Calculated properties

Task: estimate the HSE06 on r2SCAN geometries result for an O atom (bonded to 3 Ga; 3.09 Å from the defect) at interstitial H (charge +1; as a hydroxyl; nearest metals Ga at 2.4 Å, Ga at 2.5 Å, Ga at 2.6 Å, Ga at 2.8 Å and Ga at 3.1 Å) in non-crystalline In-Ga oxide of metal composition In:Ga = 1:5 (remark: such values missed their lab check; a learned potential made the glass; includes a lasting rearrangement of the glass).
Answer: ¹⁷O quadrupolar coupling constant C_Q 7.41 MHz

Task: estimate the PBEsol ΔSCF on r2SCAN+rVV10 geometries result for a surface O atom (bonded to H and 2 La, and to Hf of the adsorbate; level with the adsorbate-free surface's top heavy atom) beside the adsorbed product of the step O-Hf(NMe2)3* + H2O → O-Hf(NMe2)2(OH)* + HNMe2 (earlier: Hf(NMe2)4 binds at O-H and loses NMe2 as HNMe2) on hydroxylated hexagonal La$_2$O$_3$(0001) (10.0 OH/nm²) (surface coverage 0.83 nm⁻²) (remark: its lab check passed, but had no case like this; one of several forms of this termination; the surface is metastable, as it has a lower form; the substrate's O line converged slowly; the product may have lower forms; a little less sure, as it converged slowly).
Answer: O 1s BE shift from the substrate signal 2.46 eV

Q: What does r²SCAN give for an O atom (bonded to 1 In and 2 Ga; to 1 In and 3 Ga without the defect; 2.90 Å from the defect) at an O vacancy (charge +2; the missing O was bonded to 2 In and 1 Ga; nearest metals In at 2.1 Å, In at 2.4 Å, Ga at 2.8 Å, Ga at 3.1 Å and Zn at 3.3 Å) in amorphous In-Ga-Zn oxide (In:Ga:Zn = 2:3:1) (remark: such values missed their lab check; a learned potential made the glass; includes a lasting rearrangement of the glass)?
A: The ¹⁷O quadrupolar coupling constant C_Q is -3.36 MHz and the asymmetry η$_Q$ of the quadrupole coupling tensor is 0.65.

Task: estimate the r2SCAN ΔSCF on HSE06 geometries result for a Si atom (bonded to 1 H at 1.48 Å and 3 C at 1.87 to 1.88 Å; bonded to the added H; 0.8 Å into the 4H-SiC from the interface at the Si face (0001) of 4H-SiC) at interstitial H (charge -1; 0.7 Å into the amorphous SiO2 from the interface at the Si face (0001) of 4H-SiC) in a stack of SiO$_2$/4H-SiC structure (polar faces) after nitridation (remark: atoms' shifts narrowly missed their lab check; one small model of the interface; the frozen core made Si's shifts 12% too large in test molecules).
Answer: Si 2p binding energy shift with respect to the average in the interior of defect-free 4H-SiC -0.60 eV

Q: What does RPBE ΔSCF on r2SCAN+rVV10 geometries give for an O atom (in C11H10Co2O5; bonded to C, and to 3 Mo of the surface) of the adsorbed product of the step CCTBA → CO* + C11H10Co2O5* (CCTBA dissociates at its Co-C bond) on bare Mo(110) surface (surface coverage 0.89 nm⁻²) (remark: its lab check passed, but had no case like this; the product may have lower forms)?
A: The BE(O 1s) relative to the Fermi edge with single-line experimental calibration is 531.89 eV.

Task: estimate the PBEsol on HSE06 geometries result for Li on Ga's site next to Ti on Ga's site in β-Ga2O3 (C2/m) (charge +2, spin 3/2, on the Ga site with 4 O at a mean 1.84 Å and the Ga site with 6 O at a mean 2.00 Å, about Cs symmetry, nucleus: O with 3 Ga at 1.86 to 1.99 Å, 4.9 Å from the atom with the most spin, mean of 2 alike) (remark: the ground state is unsure).
Answer: isotropic part of the ¹⁷O hyperfine tensor -9.77 MHz, axial component of the ¹⁷O hyperfine tensor, (A∥ − A$_{iso}$)/2 -11.1 MHz, oxygen-17 quadrupole coupling constant (QCC) 2.06 MHz and ∫(ρ↑ − ρ↓) dV over the atom's Voronoi cell 0.205 electrons

Task: estimate the HSE06 on r2SCAN geometries result for an H atom (neighbours Ga at 1.53 Å (which has 3 O), In at 2.29 Å (6 O); nearest O at 2.57 and 2.59 Å; H at 2.00 Å) at an O vacancy holding two H (charge 0; as two H on metals; the missing O was bonded to 1 In and 2 Ga; nearest metals Ga at 2.0 Å, Ga at 2.1 Å, In at 2.4 Å, In at 2.9 Å and Ga at 3.6 Å) in non-crystalline In-Ga oxide of metal composition In:Ga = 2:1 (remark: such values missed their lab check, which had only other elements; a learned potential made the glass).
Answer: C_Q (e²qQ/h) of ²H 0.090 MHz and asymmetry η$_Q$ of the quadrupole coupling tensor 0.23

Q: What does G₀W₀@r2SCAN + r2SCAN relaxation energies give for Ti at the In position (Ti$_{\mathrm{In}}$) in ordered In$_{0.5}$Al$_{0.5}$P (No. 115) (remark: less sure for a partly filled d or f shell; not converged with the cell's size; not checked against measurements)?
A: The E(0/+) - E$_{VBM}$ is 1.15 eV.